Relaxed structures from a DFT study of Si on Hf's site next to Si on Hf's site in HfSiO4 (I41/amd)

They can include metastable forms and reference structures, such as a clean host or a free molecule. Learned potentials proposed many of the starting structures, and made any amorphous part.

A periodic cell (Hf28O120Si32, charge -2), relaxed in HSEsol:
180
Lattice="9.8199 3.2733 8.8908 3.2733 -9.8199 -8.8908 -3.2733 9.8199 -8.8908" pbc="T T T"
O -0.061 1.213 -15.893
O 1.215 -3.265 -14.394
O 1.201 0.034 -13.746
Hf 3.28 -0.037 -13.361
Si 0.094 3.321 -13.361
O 3.273 -2.079 -12.927
O 3.316 2.002 -12.924
O 0.528 4.55 -12.385
O -0.021 2.139 -12.269
Si 3.28 -3.286 -11.856
Hf 0.001 0.046 -11.851
Si 3.24 3.146 -11.81
O 4.47 -0.025 -11.454
O 2.061 0.013 -11.44
O 2.072 -3.271 -10.782
O 4.488 -3.286 -10.782
O 4.482 3.279 -10.8
O 2.085 3.137 -10.693
Si 3.28 -6.557 -10.387
Si 3.274 -0.009 -10.373
Hf 6.546 3.276 -10.37
Hf 0.02 3.334 -10.337
O 6.515 -1.216 -9.963
O -0.008 1.221 -9.978
O 6.489 1.22 -9.948
O -0.047 5.188 -9.756
O 3.245 -7.758 -9.313
O 3.287 -5.345 -9.33
O 3.263 -1.218 -9.31
O 3.32 1.185 -9.284
O 3.358 5.311 -9.256
Hf 3.27 -3.281 -8.892
Si -0.009 0.026 -8.894
Si 6.542 -0.006 -8.905
Hf 3.274 3.258 -8.852
Si 0 6.523 -8.913
O 1.191 -3.247 -8.467
O 5.344 -3.243 -8.464
O 5.345 3.291 -8.478
O 7.755 3.273 -8.487
O 1.214 3.203 -8.428
O 5.344 -6.639 -7.88
O 1.203 0.018 -7.829
O 5.354 -0.035 -7.806
O 7.746 0.011 -7.823
O -1.202 6.526 -7.781
O 1.211 6.491 -7.791
Hf 3.282 -6.551 -7.44
Si 6.555 -3.354 -7.402
Hf 3.267 -0.028 -7.403
Si -0.019 3.242 -7.395
Si 6.556 3.311 -7.414
Hf 3.262 6.539 -7.402
O 3.234 -4.498 -7.084
O 3.275 -2.08 -7.036
O 3.306 2.052 -6.979
O 9.82 2.074 -6.984
O 3.266 4.467 -6.99
O 6.593 -4.643 -6.493
O 0.002 8.594 -6.354
O 6.664 -2.14 -6.271
O -0.013 2.053 -6.303
O 6.549 2.095 -6.344
O -0.037 4.454 -6.327
O 6.565 4.503 -6.329
Hf 6.551 -6.6 -5.993
Si 3.124 -3.306 -5.978
Hf 6.553 0.073 -5.978
Hf 0.005 6.528 -5.954
Si 3.276 3.268 -5.915
Si 9.811 3.29 -5.926
Hf 6.553 6.591 -5.915
O 4.497 -6.648 -5.618
O 2.082 -0.017 -5.546
O 4.511 -0.033 -5.534
O 8.623 0.026 -5.527
O 2.067 6.54 -5.501
O 4.479 6.519 -5.518
O 8.642 6.665 -5.467
O 1.815 -3.279 -5.147
O 4.398 -3.406 -5.041
O 2.057 3.296 -4.864
O 4.496 3.309 -4.861
O 2.061 9.809 -4.871
O 8.577 -3.114 -4.845
O 8.61 3.286 -4.845
Si 6.933 -2.761 -4.635
Si 3.289 -0.014 -4.446
Si 9.826 0.028 -4.44
Hf -0.003 3.264 -4.449
Hf 6.546 3.307 -4.436
Si 3.28 6.536 -4.437
O 6.729 -1.167 -4.09
O 6.542 1.215 -4.057
O 6.266 -5.459 -3.98
O 0 1.218 -4.023
O -0.003 5.326 -4.033
O 6.573 5.346 -4.024
O 6.48 7.743 -4.049
Si 5.192 -4.128 -3.834
O 3.286 1.283 -3.484
O 9.783 -5.306 -3.377
O 9.826 -1.181 -3.362
O 9.826 1.24 -3.373
O 3.283 5.335 -3.357
O 3.276 7.744 -3.366
O 3.302 -1.144 -3.349
Si 6.59 0.026 -2.971
Hf 3.279 3.25 -2.964
Si 6.557 6.563 -2.962
Hf 3.263 9.82 -2.973
Hf 9.822 -3.248 -2.909
O 11.89 -3.274 -2.563
O 1.21 3.267 -2.565
O 5.356 3.286 -2.558
O 7.758 3.287 -2.552
O 7.638 9.808 -2.614
O 7.825 -3.187 -2.455
O 5.227 9.842 -2.456
O 5.252 -3.505 -2.33
O 1.186 0.014 -1.883
O 5.383 -0.023 -1.919
O 7.787 0.016 -1.907
O 5.355 6.54 -1.881
O 7.778 6.594 -1.909
Hf 3.276 -0.137 -1.566
Si 6.584 -3.307 -1.454
Hf 9.833 0.023 -1.464
Si 6.553 3.282 -1.474
Hf 3.28 6.538 -1.474
Si 6.533 9.825 -1.494
O 9.853 -4.474 -1.056
O 3.295 2.029 -1.141
O 9.815 2.088 -1.073
O 3.292 4.465 -1.052
O 9.886 -2.052 -1.045
O 3.271 -1.952 -0.83
O 6.515 -2.082 -0.396
O 6.575 2.066 -0.416
O 6.537 4.489 -0.401
O 6.532 8.623 -0.391
O 6.545 11.027 -0.388
Si 9.833 -3.267 0.021
Hf 0.019 -0.005 -0.003
Hf 6.535 -0.011 -0.003
Si 3.293 3.201 -0.041
Hf 6.547 6.57 -0.004
O 4.514 0.048 0.423
O 8.605 0 0.372
O 2.034 0.057 0.443
O 8.582 6.447 0.447
O 4.481 6.578 0.403
O 4.501 3.163 1.037
O 8.615 -3.282 1.071
O 11.034 -3.279 1.099
O 8.6 3.32 1.064
Si 3.28 -0.02 1.45
Si 9.782 0.011 1.49
Hf 6.546 3.272 1.485
Hf 6.581 9.839 1.469
O 6.562 -1.206 1.896
O 6.572 1.215 1.901
O 6.466 5.35 1.924
O 6.554 7.77 1.89
O 9.699 -1.231 2.503
O 9.694 1.254 2.5
O 3.288 1.167 2.557
Si 6.565 0.001 2.969
Hf 9.819 3.255 2.97
Si 6.537 6.576 2.96
O 5.312 3.285 3.393
O 7.73 3.311 3.372
O 7.738 0.006 4.072
O 7.71 6.538 4.054
Hf 9.846 0.012 4.523
Si 6.531 3.296 4.451
O 9.772 2.097 4.835
O 6.532 2.089 5.523
Si 9.812 3.276 5.93
O 8.595 3.274 6.993
